First-principles data

crystal & case & functional & remark & energy of the transition state relative to the gas-phase reactant [eV] \\
\hline
surface reaction CH$_{3}$OH_ads → CH$_{2}$OH_ads + H_ads on Ru(0001) with 5.9 × 10¹⁴ cm⁻² of preadsorbed O & periodic surface cell of 1.02 square nanometres & optB88-vdW//rev-vdW-DF2 & the same calculation in rev-vdW-DF2 missed its lab check on clean surfaces' barriers; the barrier may be too high, as the path starts above the reactants' lowest state; any barrier to entering the layer is left out & 0.08 \\
HCHO(ads) → HCO(ads) + H(ads) on Mo(110) at a (CH$_{3}$)$_{3}$CN precoverage of 2.9 nm⁻² & periodic surface cell of 1.75 square nanometres & rev-vdW-DF2 & this method missed its lab check on clean surfaces' barriers; any barrier to entering the layer is left out & -1.80 \\
the reaction HCOOH* → CHOH* + O* on Ir(211) precovered with 1.6 hfac per nm² & 1.82 nm² cell, hfac: hexafluoroacetylacetonate & rev-vdW-DF2 & this method missed its lab check on clean surfaces' barriers; any barrier to entering the layer is left out & -0.47 \\
H elimination from adsorbed Rh(hfac)(CO)$_{2}$, Rh(hfac)(CO)$_{2}$* → Rh(CF$_{3}$C(O)CC(CF$_{3}$)O)(CO)$_{2}$* + H*, on Rh(111) at an Si precoverage of 10.2 nm⁻² & 1.57 nm² cell, hfac: hexafluoroacetylacetonate & r2SCAN+rVV10//rev-vdW-DF2 & the same calculation in rev-vdW-DF2 missed its lab check on clean surfaces' barriers; the barrier may be too high, as the path starts above the reactants' lowest state; the surface itself rearranges; the slab's lower magnetic state isn't used & -3.08 \\